When a Zn atom (bonded to 4 O at 1.94 to 2.05 Å) (the higher in coupling of 2 such) in amorphous oxide with a metal composition of In:Ga:Zn = 5:1:6 (defect-free quenched configuration #6) is calculated with HSE06 on r2SCAN geometries (remark: such values missed their lab check; a learned potential made the glass), the quadrupole coupling C_Q of ⁶⁷Zn is 21.0 MHz.

When a Zn atom (bonded to 4 O at 1.90 to 2.01 Å) in amorphous oxide of Ga and Zn in the atomic ratio 5:1 (defect-free quenched configuration #3) is calculated with r2SCAN (remark: such values missed their lab check; a learned potential made the glass), the quadrupole coupling C_Q of ⁶⁷Zn is 23.9 MHz and the field-gradient asymmetry η is 0.88.

We ran r2SCAN on a Zn atom (bonded to 5 O; 3.34 Å from the defect) at an O vacancy holding two H (charge 0; as two H on metals; the missing O was bonded to 2 Ga and 1 Zn; nearest metals Ga at 1.7 Å, Zn at 2.6 Å, Ga at 2.6 Å, Ga at 3.1 Å and Ga at 3.1 Å) in amorphous oxide with a metal composition of In:Ga:Zn = 1:2:1 (remark: such values missed their lab check; a learned potential made the glass; includes a lasting rearrangement of the glass) and found that its quadrupole coupling C_Q of ⁶⁷Zn is 23.3 MHz and its field-gradient asymmetry η is 0.66.

When a Zn atom (bonded to 4 O; 3.62 Å from the defect) at an O vacancy holding two H (charge +2; as one H on metal and a hydroxyl; the missing O was bonded to 3 In and 1 Zn; nearest metals Zn at 1.8 Å, In at 2.2 Å, In at 2.3 Å, In at 2.8 Å and In at 3.0 Å) in amorphous oxide of In and Zn in the atomic ratio 1:1 is calculated with LAK on r2SCAN geometries (remark: such values missed their lab check; a learned potential made the glass), the quadrupole coupling C_Q of ⁶⁷Zn is 39.1 MHz.

We ran r2SCAN on a Zn atom (bonded to 4 O; 3.67 Å from the defect) at an O vacancy (charge 0; the missing O was bonded to 3 In; nearest metals In at 1.7 Å, In at 1.9 Å, In at 2.0 Å, In at 3.6 Å and Zn at 3.7 Å) in amorphous oxide with a metal composition of In:Ga:Zn = 3:1:1 (remark: such values missed their lab check; a learned potential made the glass) and found that its quadrupole coupling C_Q of ⁶⁷Zn is 27.6 MHz and its field-gradient asymmetry η is 0.45.

When a Zn atom (bonded to 4 O; 3.94 Å from the defect) at an O vacancy holding two H (charge +2; as one H on metal and a hydroxyl; the missing O was bonded to 2 In and 2 Zn; nearest metals Zn at 1.9 Å, Zn at 1.9 Å, In at 2.6 Å, In at 2.9 Å and Zn at 3.3 Å) in amorphous In-Zn oxide (In:Zn = 1:5) is calculated with LAK on r2SCAN geometries (remark: such values missed their lab check; a learned potential made the glass), the quadrupole coupling C_Q of ⁶⁷Zn is 23.8 MHz.

When a Zn atom (bonded to 4 O; 3.40 Å from the defect) at an O vacancy holding one H (charge +1; as H on metal; the missing O was bonded to 1 Ga and 2 Zn; nearest metals Ga at 1.8 Å, Zn at 2.1 Å, Zn at 2.8 Å, Zn at 3.2 Å and Zn at 3.3 Å) in amorphous oxide with a metal composition of In:Ga:Zn = 1:1:4 is calculated with HSE06 on r2SCAN geometries (remark: such values missed their lab check; a learned potential made the glass; the sign means little, as η is near 1), the quadrupole coupling C_Q of ⁶⁷Zn is -17.9 MHz.

When a Zn atom (bonded to 4 O; 3.88 Å from the defect) at an O vacancy with one H 4.2 Å away (charge -1; as H on metal; the missing O was bonded to 1 Ga and 3 Zn; the metals nearest to the vacant site are Zn at 1.4 Å, Zn at 1.4 Å, Zn at 1.6 Å, Zn at 3.4 Å and Zn at 3.4 Å) in amorphous oxide with a metal composition of In:Ga:Zn = 1:3:6 is calculated with HSE06 on r2SCAN geometries (remark: such values missed their lab check; a learned potential made the glass; metals trap two of the electrons, and in HSE06 such forms are almost never as stable as charge +1), the quadrupole coupling C_Q of ⁶⁷Zn is 19.4 MHz.

We ran HSE06 on r2SCAN geometries on a Zn atom (bonded to 4 O; 3.51 Å from the defect) at an O vacancy (charge 0; the missing O was bonded to 2 In and 2 Zn; nearest metals Zn at 2.1 Å, Zn at 2.2 Å, In at 2.3 Å, In at 2.6 Å and Zn at 3.3 Å) in amorphous In-Zn oxide (In:Zn = 1:2) (remark: such values missed their lab check; a learned potential made the glass) and found that its quadrupole coupling C_Q of ⁶⁷Zn is -19.3 MHz.

When a Zn atom (bonded to 4 O; 3.51 Å from the defect) at interstitial H (charge -1; as H on metal; nearest metals Zn at 1.7 Å, Zn at 1.7 Å, Ga at 3.1 Å, Ga at 3.2 Å and Ga at 3.4 Å) in amorphous Ga-Zn oxide (Ga:Zn = 1:1) is calculated with LAK on r2SCAN geometries (remark: such values missed their lab check; a learned potential made the glass; usually not the lowest form at this charge), the quadrupole coupling C_Q of ⁶⁷Zn is 23.8 MHz.

When a Zn atom (bonded to 4 O at 1.87 to 2.25 Å) in amorphous oxide of Ga and Zn in the atomic ratio 1:2 (defect-free quenched configuration #7) is calculated with HSE06 on r2SCAN geometries (remark: such values missed their lab check; a learned potential made the glass), the quadrupole coupling C_Q of ⁶⁷Zn is 41.5 MHz.

When a Zn atom (bonded to 4 O at 1.88 to 2.03 Å) in amorphous oxide with a metal composition of In:Ga:Zn = 2:1:3 (defect-free quenched configuration #4) is calculated with HSE06 on r2SCAN geometries (remark: such values missed their lab check; a learned potential made the glass), the quadrupole coupling C_Q of ⁶⁷Zn is -24.3 MHz.

When a Zn atom (bonded to 4 O; 3.00 Å from the defect) at an O vacancy with one H 3.1 Å away (charge -1; as H on metal; the missing O was bonded to 3 Ga; the metals nearest to the vacant site are Ga at 1.6 Å, Ga at 2.3 Å, Ga at 2.6 Å, Ga at 3.0 Å and Zn at 3.2 Å) in amorphous oxide with a metal composition of In:Ga:Zn = 1:4:1 is calculated with LAK on r2SCAN geometries (remark: such values missed their lab check; a learned potential made the glass; it may ionize in a larger cell; metals trap two of the electrons, and in HSE06 such forms are almost never as stable as charge +1; includes a lasting rearrangement of the glass; the sign means little, as η is near 1), the quadrupole coupling C_Q of ⁶⁷Zn is -10.2 MHz.

We ran r2SCAN on a Zn atom (neighbours O at 1.98, 2.05 and 2.16 Å; H at 1.67 Å; nearest metal Zn at 2.85 Å; 1.67 Å from the defect) at interstitial H (charge -1; as H on metal; nearest metals Zn at 1.7 Å, Zn at 1.7 Å, Zn at 2.2 Å, Zn at 2.8 Å and Zn at 3.4 Å) in amorphous Ga-Zn oxide (Ga:Zn = 1:5) (remark: such values missed their lab check; a learned potential made the glass; usually not the lowest form at this charge) and found that its quadrupole coupling C_Q of ⁶⁷Zn is -22.6 MHz and its field-gradient asymmetry η is 0.64.

We ran r2SCAN on a Zn atom (bonded to 5 O; 3.64 Å from the defect) at interstitial H (charge +1; as a hydroxyl; nearest metals Zn at 2.6 Å, In at 2.6 Å, Ga at 2.6 Å, In at 2.7 Å and Zn at 2.8 Å) in InGaZnO4 in the amorphous phase (remark: such values missed their lab check; a learned potential made the glass; includes a lasting rearrangement of the glass) and found that its quadrupole coupling C_Q of ⁶⁷Zn is -23.2 MHz and its field-gradient asymmetry η is 0.47.

When a Zn atom (neighbours O at 1.95, 1.97, 2.03 and 2.07 Å; nearest metal Zn at 2.88 Å; 2.66 Å from the defect) at interstitial H (charge +1; as a hydroxyl; nearest metals In at 2.6 Å, Zn at 2.7 Å, In at 2.7 Å, Ga at 2.7 Å and In at 3.0 Å) in amorphous In-Ga-Zn oxide (In:Ga:Zn = 2:1:2) is calculated with r2SCAN (remark: such values missed their lab check; a learned potential made the glass), the quadrupole coupling C_Q of ⁶⁷Zn is 30.9 MHz and the field-gradient asymmetry η is 0.64.